Q: What does WC give for a sheet of WSeS (remark: doubtful: it includes the strain energy of another functional's geometry)?
A: The mixing energy relative to isostructural WSe2 and WS2 sheets is -1.68 meV atom⁻¹.